Calculated properties

FrRb2Au3 (No. 123) by HSE06 -> calculated widest gap near the Fermi level 0.576 eV, calculated gap between filled and empty levels 0.576 eV
(100) BaPt2Al2 surface (No. 129), 6.6 Å film by r²SCAN -> surface energy 0.9 J/m²